First-principles data

Within DFT-HSE06, the (001) facet of yttrium(III) selenide (Y₂Se₃) (Fddd) (18.1 Å thick layer) is found to have a surface energy σ of 0.47 J/m². Within sX-LDA, the (010) MgSrH₄ surface (Cmc2₁) (6.6 Å thick layer) (remark: doubtful: it includes the strain energy of another functional's geometry) is found to have a surface energy σ of 0.40 J/m². the (010) HfY₅N₆ surface (C2/m) (10.1 Å thick layer) was studied in DFT-PBEsol, where its surface energy σ equals 2.20 J/m². the (100) Co₂SrN₂ surface (I4/mcm) (12.0 Å thick layer) was studied in DFT-PBEsol, where its surface energy σ equals 2.22 J/m². the (0001) Ru₃Cr surface (P6₃/mmc) (8.4 Å thick layer) was studied in WC (remark: doubtful: it includes the strain energy of another functional's geometry), where its surface energy σ equals 2.86 J/m². Within PET-OMat-S (machine-learned potential), the (001) HgRb₂GeSe₄ surface (I4̄2m) (13.8 Å thick layer) is found to have a surface energy σ of 0.42 J/m². the (010) BiSn₂Au₃ surface (P2₁/m) (4.2 Å thick layer) was studied in DFT-PBEsol, where its surface energy σ equals 0.52 J/m². Within optB88-vdW, the (100) Pt₂Ti₂Mg surface (P4/mbm) (7.5 Å thick layer) (remark: doubtful: it includes the strain energy of another functional's geometry) is found to have a surface energy σ of 2.24 J/m².